First-principles data

crystal	space group	method	result	expt.
Nb3Sb4Te3	Im-3m	DFT-r2SCAN	density 7.87 g/cm^3; energy relative to the most stable decomposition products 73 meV atom⁻¹; E_coh per atom 3.95 eV atom⁻¹; density of states at the Fermi level 0.67 per eV per atom	-
Ta16Ni3Si4	#89	DFT-r2SCAN	density 14.17 g/cm^3; energy relative to the most stable decomposition products 144 meV atom⁻¹; E_coh per atom 7.24 eV atom⁻¹; density of states at the Fermi level 0.89 per eV per atom	-
CsNa2Ba2H5Cl2	#139	DFT-r2SCAN	density 3.47 g/cm^3; energy relative to the most stable decomposition products 17 meV atom⁻¹; E_coh per atom 2.85 eV atom⁻¹	-
SrTe2O7	#74	DFT-r2SCAN	density 5.46 g/cm^3; energy relative to the most stable decomposition products 25 meV atom⁻¹; E_coh per atom 4.15 eV atom⁻¹	-
NaCrF6	P42/mcm	r²SCAN+U+rVV10	density 3.26 g/cm^3; energy relative to the most stable decomposition products 6 meV atom⁻¹	-
Ba2Nb4O7	#123	DFT-r2SCAN	density 6.66 g/cm^3; energy relative to the most stable decomposition products 73 meV atom⁻¹; E_coh per atom 6.50 eV atom⁻¹; density of states at the Fermi level 0.20 per eV per atom	-
Sc5CN4	#87	DFT-r2SCAN	density 4.18 g/cm^3; energy relative to the most stable decomposition products 101 meV atom⁻¹; E_coh per atom 6.45 eV atom⁻¹; density of states at the Fermi level 0.28 per eV per atom	-
Cs3Ti12Al2Sb6	#12	r²SCAN+rVV10	density 5.21 g/cm^3; energy relative to the most stable decomposition products 141 meV atom⁻¹; E_coh per atom 4.16 eV atom⁻¹; density of states at the Fermi level 0.57 per eV per atom	-
Sr2IrAl	#160	r²SCAN+rVV10	density 5.02 g/cm^3; energy relative to the most stable decomposition products 58 meV atom⁻¹; E_coh per atom 4.26 eV atom⁻¹; density of states at the Fermi level 0.62 per eV per atom	-
Cs2HgSiTe4	#2	r²SCAN+rVV10	density 5.15 g/cm^3; E_coh per atom 2.82 eV atom⁻¹	-
antimonic oxide	#15	DFT-r2SCAN	density 6.65 g/cm^3; E_coh per atom 4.17 eV atom⁻¹	density 6.7 g/cm³, cohesive energy 4.2 eV per atom
Cs2TlBiSe3	#198	r²SCAN+rVV10	density 5.79 g/cm^3; energy relative to the most stable decomposition products 19 meV atom⁻¹; E_coh per atom 2.99 eV atom⁻¹	-
SrNiIn4	Cmcm	DFT-r2SCAN	density 7.13 g/cm^3; energy relative to the most stable decomposition products 16 meV atom⁻¹; E_coh per atom 3.07 eV atom⁻¹; density of states at the Fermi level 0.37 per eV per atom	-
Co4Ni5	#139	DFT-r2SCAN	density 9.22 g/cm^3; energy relative to the most stable decomposition products 23 meV atom⁻¹; E_coh per atom 4.68 eV atom⁻¹; density of states at the Fermi level 0.93 per eV per atom	-
ordered Cd0.5Zn0.5SnN2	#82	r²SCAN+rVV10	density 6.80 g/cm^3; energy relative to the most stable decomposition products 61 meV atom⁻¹; E_coh per atom 3.67 eV atom⁻¹	-
neodymium orthotantalate	#14	DFT-r2SCAN	density 7.76 g/cm^3; energy relative to the most stable decomposition products 128 meV atom⁻¹	-